First-principles data

MgLaZn₂In (I-4m2, tetragonal) was studied in HSE06, where its N(E) within ~0.2 eV of EF equals 0.465 states/eV per atom.

Within LDA, CoN (F-43m) (-3% uniaxial strain along [110]) is found to have a N(E) within ~0.2 eV of EF of 0.682 states/eV per atom, a mean magnitude of the group velocity on the Fermi surface of 5.093 10⁵ m/s, a strain energy per atom of 4.664 meV/atom and a tension-positive uniaxial stress of -5.405 GPa.

La₂MgZnN (P4/mmm, tetragonal) (at 3 GPa) was studied in r²SCAN, where its N(E) within ~0.2 eV of EF equals 0.656 states/eV per atom.

Within HSE12s, ZrNi2Si2 (I4/mmm) is found to have a N(E) within ~0.2 eV of EF of 0.336 states/eV per atom.

BaCa₂Zn₂ (Cmmm, orthorhombic) was studied in HSE06, where its N(E) within ~0.2 eV of EF equals 0.660 states/eV per atom.

WPdNi₂Ge₂ (P4mm, tetragonal) was studied in r²SCAN, where its N(E) within ~0.2 eV of EF equals 0.750 states/eV per atom.

Within r²SCAN, Mo2Ru3Al (Cmmm) (on the lattice of Nb2Ru3Al) is found to have a N(E) within ~0.2 eV of EF of 0.881 states/eV per atom, a free-carrier plasma energy averaged over all directions of 4.915 eV and a ⟨ρλ⟩ (orientational average) of 8.693 10⁻¹⁶ Ω m².

Within HSE06, CaZr₂Ir₂ (I4/mmm, tetragonal) is found to have a N(E) within ~0.2 eV of EF of 0.542 states/eV per atom, a shear modulus (VRH average) of 32.77 GPa, a polycrystalline Young's modulus (Hill) of 90.50 GPa, a single-crystal elastic constant C11 of 152.7 GPa, a single-crystal elastic constant C12 of 120.2 GPa and a single-crystal elastic constant C13 of 99.02 GPa.

Within HISS, Ni₂AuGa (P4/mmm, tetragonal) is found to have a N(E) within ~0.2 eV of EF of 0.159 states/eV per atom and a mean magnitude of the group velocity on the Fermi surface of 5.448 10⁵ m/s.

ZnCd₂ (Fm-3m, cubic) (on the lattice of ZnSn2) was studied in mBEEF (remark: doubtful), where its N(E) within ~0.2 eV of EF equals 0.381 states/eV per atom and its mean magnitude of the group velocity on the Fermi surface equals 12.04 10⁵ m/s.

1T-SiTe₂ (P-3m1, trigonal) (-1% uniaxial strain along [11-20]) was studied in r²SCAN, where its N(E) within ~0.2 eV of EF equals 0.393 states/eV per atom and its mean magnitude of the group velocity on the Fermi surface equals 5.201 10⁵ m/s.

InSb2 (P-3m1) was studied in MS2, where its N(E) within ~0.2 eV of EF equals 0.537 states/eV per atom and its mean magnitude of the group velocity on the Fermi surface equals 10.12 10⁵ m/s.

Within vdW-DF, MgYSn₂ (P4/mmm, tetragonal) is found to have a N(E) within ~0.2 eV of EF of 0.494 states/eV per atom and a mean magnitude of the group velocity on the Fermi surface of 7.114 10⁵ m/s.

Hf₂CrMn₃ (R-3m, rhombohedral) (+1.5% uniaxial strain along [1-100]) was studied in r²SCAN+rVV10 (remark: doubtful), where its N(E) within ~0.2 eV of EF equals 0.640 states/eV per atom, its spin polarisation of the electronic states near the Fermi level equals 1.08 % and its highest spin moment of any atom equals 2.821 μ_B.

Mg₃Y₂Hf (P4/mmm, tetragonal) was studied in PBEsol+SOC, where its N(E) within ~0.2 eV of EF equals 1.059 states/eV per atom.

Sc₂Ni₂Pb (Immm, orthorhombic) was studied in r²SCAN+rVV10, where its N(E) within ~0.2 eV of EF equals 0.534 states/eV per atom.

Al₅N₂As₂Sb (R3m, rhombohedral) was studied in r²SCAN (remark: doubtful), where its N(E) within ~0.2 eV of EF equals 0.173 states/eV per atom.

YOs₂P₂ (I4/mmm, tetragonal) was studied in LDA, where its N(E) within ~0.2 eV of EF equals 0.330 states/eV per atom.

Within MS1, Er₂SbO₂ (I4/mmm, tetragonal) is found to have a N(E) within ~0.2 eV of EF of 0.506 states/eV per atom, a spin polarisation of the electronic states near the Fermi level of -76.56 % and a highest spin moment of any atom of 2.861 μ_B.

Within LDA, Rh₃Zn₂Sb (P-3m1, trigonal) (+3% uniaxial strain along [11-20]) is found to have a N(E) within ~0.2 eV of EF of 0.559 states/eV per atom.

Within rVV10, MoPtSe4 (P-6m2) is found to have a N(E) within ~0.2 eV of EF of 0.580 states/eV per atom, a shear modulus (VRH average) of 17.35 GPa, a polycrystalline Young's modulus (Hill) of 45.22 GPa, a single-crystal elastic constant C11 of 89.22 GPa, a single-crystal elastic constant C12 of 32.48 GPa and a single-crystal elastic constant C13 of 19.98 GPa.

Lu2ScInO (P4/mmm) was studied in r²SCAN, where its N(E) within ~0.2 eV of EF equals 0.683 states/eV per atom.

TiNbMoCu (F-43m, cubic) (-1% biaxial strain in the (001) plane) was studied in r²SCAN+SOC, where its N(E) within ~0.2 eV of EF equals 0.940 states/eV per atom, its mean magnitude of the group velocity on the Fermi surface equals 3.442 10⁵ m/s, its strain energy per atom equals 1.621 meV/atom and its half-trace of the in-plane stress tensor (compression negative) equals -1.644 GPa.

Within r²SCAN, BaCu₄As₂ (Cmmm, orthorhombic) (at 15 GPa) is found to have a N(E) within ~0.2 eV of EF of 0.336 states/eV per atom.